Calculated properties

1. In3ScO6 (R3), -2% biaxial strain in the (0001) plane: PET-MAD-S 1.6 (machine-learned potential) mean atomic volume 12.2 Å3/atom
2. zirconium niobium nitride (ZrNbN2) (Pmm2, no. 25), at the lattice parameters of TaNbN2: revPBE near-Fermi-level density of states (DOS, window half-width ≈ 0.2 eV) 0.466 states/eV per atom, ⟨vF⟩ 3.701 10⁵ m/s
3. HfGeCSi (P3m1, no. 156): vdW-DF-cx (remark: doubtful: it includes the strain energy of another functional's geometry) E_form -0.10 eV atom⁻¹
4. Si3CO8 (C2, no. 5): PBE theoretical smallest direct gap 5.947 eV
5. Hf2ZrSiO8 (Pmm2, no. 25): PBE crystallographic density Dx 7.688 g cm⁻³, mean nearest-neighbour (NN) spacing 1.985 Å, lattice parameter a 3.476 Å, lattice constant b 3.507 Å, length of lattice vector c 10.71 Å, mean distance d_avg of the 4 nearest atoms from the Si site 1.913 Å
6. CsRbGe2Cl6 (P4/mmm, no. 123): PW91 theoretical smallest direct gap 0.630 eV
7. ZrSeTe, 2D slab, under an in-plane biaxial strain of +1%: LDA strain energy per atom 1.155 meV per atom, mean in-plane 2D stress (positive = tensile) 0.632 N/m
8. lithium barium cobalt phosphide (Li3Ba4Co2P6) (Cmcm, no. 63): PBE E_form -0.69 eV atom⁻¹
9. barium titanium zirconium oxide (Ba2TiZrO6) (P4/mmm, no. 123), at the lattice parameters of Ba2HfZrO6: PBEsol mean nearest-neighbour (NN) spacing 2.209 Å, mean distance d_avg of the 6 nearest atoms from the Ti site 2.047 Å
10. α-potassium hydrogen difluoride, +0.75% uniaxial deformation along [110]: PBEsol strain energy per atom 0.020 meV per atom, axial stress under uniaxial loading (tensile positive) 0.410 GPa
11. BaMn2As2 (barium manganese arsenide) (I4/mmm, no. 139), ε_biax = +2% in the (110) plane: SevenNet-0 (machine-learned potential) strain energy per atom 4.160 meV per atom, average in-plane normal stress (+ tensile, − compressive) 1.516 GPa
12. lanthanum ruthenium silicide (LaRuSi) (P4/nmm, no. 129), ε_biax = -4.5% in the (001) plane: r2SCAN (remark: without LO-TO splitting) highest optical phonon frequency at Γ 391 cm-1